Simulation summary

[HSE06] Ag₃Pt, (010) film, ~8 Å slab cut parallel to {110} of the cubic parent structure, with Au occupying the outermost Ag sites: computed bandgap = 0.0 eV
[PBEsol] GaTiZn (space group P-6m2), neutral Ga-on-Ti antisite (GaTi), 36 atoms per supercell, pure elements as reference: formation energy = 1.5 eV
[PBEsol+DMFT] FeHf₃Ru₄ (space group P4/mmm): highest long-lived on-site d-electron moment in the paramagnetic (PM) phase = 2.930 Bohr magnetons, highest instantaneous on-site magnetic moment of the d electrons = 3.090 Bohr magnetons
[vdW-DF-cx] K3Nb2BiO9 (space group P-3m1), N substituting for O (next to 2 Nb), 1 in 18: total spin magnetic moment of the cell = 1 Bohr magnetons, highest spin magnetic moment among all atomic sites = 0.720 Bohr magnetons
[r2SCAN] C₃N₄Zr₇ (space group C2/m), neutral Zr vacancy (VZr) (site 1 of 4), 42 atoms per supercell, pure elements as reference: formation energy = 5.9 eV
[HSE06] Ba2SnBiO6 (space group Fm-3m), Fe substituting for Bi, 1 in 4: DOS within ~0.4 eV of EF = 0.068 states/eV per atom, spin polarisation of the electronic states near the Fermi level = -11.11 %, total spin magnetic moment of the cell = 4.707 Bohr magnetons, highest spin magnetic moment among all atomic sites = 4.200 Bohr magnetons
[optB86b-vdW] anticotunnite magnesium silicide, Ba on the Mg site (BaMg) (12-fold site), 1 out of 16: DOS within ~0.4 eV of EF = 0.270 states/eV per atom
[r2SCAN] CaIrTa (space group P4/nmm), (101) surface, 11.2 Å thick film: work function φ = 3.8 eV
[r2SCAN] SrCa2Ir (space group Cmcm): DOS within ~0.4 eV of EF = 0.504 states/eV per atom
[r2SCAN] Bi₂In₄Li₂S₃Se (space group C2): mean Se–neighbor distance (4 nearest neighbors) = 2.619 Å, mean S–neighbor distance (4 nearest neighbors) = 2.514 Å
[SOGGA] CoNi₄Pd₃ (space group I4/mmm), (100) surface, 9.2 Å thick film: magnetization M = 0.8 μ_B/atom
[r2SCAN+rVV10] Al₂CaGa (space group Pnma): DOS within ~0.4 eV of EF = 0.301 states/eV per atom
[PBEsol] PdNiP, (100) film, about 14 Å thick (on the ordered crystal's own axes), with Mn for the outermost Ni: DOS within ~0.2 eV of EF = 0.523 states/eV per atom, spin polarisation of the electronic states near the Fermi level = -10.29 %, highest spin magnetic moment among all atomic sites = 2.838 Bohr magnetons
[WC] niobium monoxide (space group Pm-3m), S on the O site (SO), 1 out of 12: DOS within ~0.4 eV of EF = 0.434 states/eV per atom
[SevenNet-0 (machine-learned potential)] Sr3Mg2In9 (space group C2/m), Si substituting for In (8-fold site), 1 in 18: energy of substitution = 0.7 eV
[PET-OMAD-S (machine-learned potential)] Ag₂GeP₆Si₂Sn (space group P1): transverse wave speed cT in a polycrystalline solid = 2.781 km/s, elastic Debye temperature θD = 337.8 K